Simulation summary

PtSeTe in P3m1, no. 156, Sb_{Te}, dopant: Sb, 25% by DFT-LDA -> density of states within about 0.4 eV of the Fermi level 0.280 states/eV per atom
CdLi, (111) film, thickness ≈ 8 Å, Zn substituted for the outermost Cd by PBE+D3(BJ) -> calculated band gap 0.00 eV
epsilon-FeSi in P213, no. 198, Co_{Fe}, dopant: Co, 6.25% by DFT (PBEsol) -> lattice constant a 4.406 Å, mean distance from the doped site to its 13 nearest neighbours 2.522 Å, change in volume per atom -0.022 %
bcc Li by DFT (PBEsol) -> bulk modulus 14 GPa; vs experiment: bulk modulus 11.5 GPa (compressibility)
Sr2ZrTiO6 in I4/m, Ba substituting for Sr, 1 in 6 by r2SCAN meta-GGA (remark: doubtful: two programs disagree under PBEsol) -> substitution energy 0.16 eV
ZnCdMg2S3O in Pm, no. 6 by DFT-LDA -> hole mass (harmonic mean over directions) 0.589 m_e, energy of mixing from Mg2CdZnO4 and Mg2CdZnS4 in the Pm structure 31.97 meV/atom
AlGa2As3 in I-4m2, no. 119, (100) slab, thickness t = 10.2 Å by PET-MAD-S 1.6 (machine-learned potential) -> surface energy 0.73 J/m2
ordered Hf0.5Ti0.5Se2 in C2/m, no. 12, sheet, thickness 1 layer by PBE+D3(BJ) -> calculated band gap 0.00 eV
Mg6SeTe5 in P-3m1, (10-10) surface, 3.6 Å film by revPBE -> calculated smallest direct gap 0.602 eV
tetradymite-type Bi2Se2Te, sheet, 3 ML by r2SCAN+rVV10 -> ionization energy 5.67 eV
ordered SnSe0.5Te0.5 in R-3m, no. 166, (11-20) slab, thickness t = 8.6 Å by HSE06 hybrid DFT -> calculated band gap 0.91 eV
PdFeAs2Se2 in P21, no. 4 by DFT (PBEsol) -> shortest distance between two atoms 2.299 Å
Ni2PtPdGe2Si2 in Pm, no. 6 by DFT (PBEsol) -> volume 14.0 Å³/atom
AlPtMo6 in Pm-3, no. 200, V_{Mo}⁰, 32-site supercell, all Δμ = 0 relative to the elemental phases by DFT (PBEsol) -> defect formation energy 3.19 eV
In6SbAs2P3 in P31m, no. 157, (10-10) slab, thickness t = 13.0 Å by r2SCAN meta-GGA -> ionization energy 5.15 eV
PbFCl-type SmOCl, (100) slab, thickness t = 3.9 Å by DFT (PBEsol) -> surface energy 0.42 J/m2